DFT results

Calculations on a sheet of MoSe2 (+2% biaxial strain in its plane) with HSE06@PBE yield a calculated band gap of 1.67 eV. Calculations on Mg1 S2 Zn1 (R-3m) with HSE06@PBE yield a calculated band gap of 2.18 eV. Calculations on Tc2Al (I4/mmm) (-2.25% uniaxial strain along [001]) with optB88-vdW yield a calculated band gap of 0.00 eV. With PBEsol, we obtain for Mo1 O9 W2 (Cmmm) (+2% (001) biaxial strain, out-of-plane dimension fixed) a calculated band gap of 0.22 eV.